ScAl2P3 (P-6m2)
functional: DFT-PBE
cell parameter a: 3.627 angstrom
c-axis lattice parameter: 9.037 angstrom

NaLiGe2Si2N6 (Cm)
functional: DFT-PBE
cell parameter a: 5.609 angstrom
b lattice parameter: 9.649 angstrom
c-axis lattice parameter: 5.019 angstrom
conventional unit-cell parameter β: 90.09 deg

t-selenium, substitutional Cl impurity, 1 in 27
functional: PBE+D3(BJ)
cell parameter a: 4.029 angstrom
c-axis lattice parameter: 5.201 angstrom
doped-site bond distance d_avg, averaged over the 2 nearest neighbours: 2.845 angstrom
volume change per atom: -0.689 %

SnSb2Te4, sheet, under +1% of biaxial strain in its plane
functional: DFT-PBEsol
cell parameter a: 4.322 angstrom
geometric thickness (center to center of the outermost atoms): 10.88 angstrom

Pt3Fe (P4/mmm), Cu substituting for Pt (site 1 of 2), 1 in 24
functional: DFT-PBE
cell parameter a: 3.913 angstrom
c-axis lattice parameter: 3.870 angstrom
doped-site bond distance d_avg, averaged over the 12 nearest neighbours: 2.729 angstrom
volume change per atom: -0.636 %

Ru2CoSn (Fm-3m), Ag-for-Ru substitution, 1 in 16
functional: DFT-PBE
cell parameter a: 6.214 angstrom
doped-site bond distance d_avg, averaged over the 8 nearest neighbours: 2.744 angstrom
volume change per atom: 0.781 %

PdNiGe2 (Pmn21)
functional: DFT-PBEsol
cell parameter a: 3.479 angstrom
b lattice parameter: 5.579 angstrom
c-axis lattice parameter: 5.990 angstrom
ρ_calc: 8.868 g/cm^3
⟨d_NN⟩: 2.404 angstrom
shortest interatomic distance: 2.399 angstrom

ordered Sc0.75In0.25N (C2/m), Zr-for-Sc substitution (site 1 of 3), 16.7% Zr
functional: DFT-PBEsol
cell parameter a: 21.04 angstrom
b lattice parameter: 3.203 angstrom
c-axis lattice parameter: 5.547 angstrom
doped-site bond distance d_avg, averaged over the 6 nearest neighbours: 2.234 angstrom
volume change per atom: 0.687 %